Calculated properties

Task: estimate the hybrid DFT (HSE06) result for an O atom (bonded to 2 Si at 1.60 to 1.62 Å with an angle of 149°; 4.3 Å from the defect's centre; 4.2 Å into the amorphous SiO2 from the interface) at interstitial H (charge -1; 5.3 Å into the amorphous SiO2 from the interface) in a stack of SiO2 on Si(001) under 1.5% biaxial tension (remark: one small model of the interface).
Answer: q_IAO(O) in the ground state -0.93 e

Task: estimate the hybrid DFT (HSE06) result for an O atom (bonded to 3 Hf at 2.05 to 2.22 Å; 7.6 Å into the amorphous HfSiO4 from the interface) in a stack of HfSiO₄/Si(001) (remark: one small model of the interface).
Answer: q_IAO(O) in the ground state -0.81 e

Task: estimate the HSE06 on HSE06+D3(BJ) geometries result for an O atom (bonded to 2 Al at 1.70 to 1.73 Å with an angle of 130°; 1.9 Å into the amorphous Al2O3 from the interface) in a stack of amorphous Al₂O₃/monolayer MoS₂ stack (remark: one small model of the interface).
Answer: q_IAO(O) in the ground state -0.97 e

Task: estimate the hybrid DFT (HSE06) result for an O atom (bonded to 2 Si at 1.62 Å with an angle of 121°; 5.1 Å into the amorphous SiO2 from the interface) in a stack of SiO₂-capped Si₀.₇₅Ge₀.₂₅(110) pseudomorphically strained to silicon (remark: one small model of the interface).
Answer: q_IAO(O) in the ground state -0.93 e